DFT results

| Crystal | Symmetry | Functional | Remark | Mixing energy relative to Sr4PSbI2 and Sr4PSbCl2 in the P2/m structure [meV atom⁻¹] |
|---|---|---|---|---|
| monoclinic Sr4PSbICl | P2/m | hybrid DFT (HSE06) | doubtful: the cell and its end members may not have kept one structure | 29.54 |